Computed values

MgBa5 (C2/m) | r2SCAN+D3(BJ) | energy of formation: 0.02 eV per atom
Cu3Ti (Pm-3m) | HISS | density of states within about 0.2 eV of the Fermi level: 0.486 states/eV per atom | spin polarisation near the Fermi level: 30.68 % | largest spin moment on one atom: 1.634 μB
Li9NO3 (Pm-3m) | PBEsol | mean electron mass: 0.46 electron masses
Cd2BaRb2S4 (C2/m) | PBEsol | mean electron mass: 0.28 electron masses
In3Pd4 (I4/mmm) | MACE-MPA-0 (machine-learned potential) (remark: without LO-TO splitting) | top optical phonon: 162 cm⁻¹
ordered Sc0.25Al0.75N (Amm2), chemically ordered, Amm2 | r2SCAN | lattice constant a: 3.174 Å | lattice constant b: 6.389 Å | lattice constant c: 9.013 Å | density: 3.306 g/cm³ | mean distance to the nearest neighbour: 1.915 Å
SnZrS2Se2 (C2/m) | optB88-vdW | lowest optical phonon at the zone centre (negative if imaginary): 20.11 cm⁻¹
Cu3WTi3 (R3m) | BEEF-vdW (remark: doubtful: it includes the strain energy of another functional's geometry) | energy of formation: 0.14 eV per atom